DFT results

Q: What does PBEsol + Landauer transport give for Al at the [1-10]-tilt Σ3 (112) coherent twin boundary in body-centered cubic Mo (dopant on Mo site, 8.22 dopant atoms/nm²) (remark: the same calculation in r2SCAN missed its lab check on pure metals' clean boundaries; the solute hardly binds there; the solute's site lies off the boundary plane; may not be converged)?
A: The change in specific resistance relative to the clean grain boundary is 0.409 fΩ m², the RA product is 1.06 fΩ m², the mean electron reflectivity is 56.7 % and the Landauer conductance divided by cross-sectional area is 0.5366 ×10¹⁵ S/m².

Task: estimate the r2SCAN + Landauer transport result for S solute at the Σ9 (221)[1-10] STGB in fcc Cu (dopant on Cu site, 5.21 dopant atoms/nm²) (remark: this method missed its lab check on pure metals' clean boundaries).
Answer: change in specific resistance relative to the clean grain boundary 0.516 fΩ m², RA product 0.764 fΩ m², mean electron reflectivity 46.5 % and Landauer conductance divided by cross-sectional area 0.6090 ×10¹⁵ S/m²

Task: estimate the LAK + Landauer transport result for C interstitial at the asymmetric 22° (10 -9 -1 7)/(5 -11 6 7) grain boundary in hcp Ru (ML-potential energy ranking 31 of 101 (1 = lowest energy), solute loading 0.84 atoms per nm²) (remark: the same calculation in r2SCAN missed its lab check on pure metals' clean boundaries; the solute changed the boundary's structure).
Answer: change in specific resistance relative to the clean grain boundary -0.013 fΩ m², RA product 0.651 fΩ m², mean electron reflectance with the (10 -9 -1 7) grain as the incident side 50.3 %, mean electron reflectance with the (5 -11 6 7) grain as the incident side 51.5 % and Landauer conductance divided by cross-sectional area 0.7821 ×10¹⁵ S/m²

Task: estimate the PBEsol + Landauer transport result for the Σ9(221)[1-10] STGB in CsCl-type NiAl with P substituted for Al (solute coverage 1.35 atoms/nm²) (remark: the same calculation in r2SCAN missed its lab check on pure metals' clean boundaries; a lower structure may exist; may not be converged).
Answer: change in specific resistance relative to the clean grain boundary -0.060 fΩ m², RA product 1.01 fΩ m², mean electron reflectivity 51.7 % and Landauer conductance divided by cross-sectional area 0.5138 ×10¹⁵ S/m²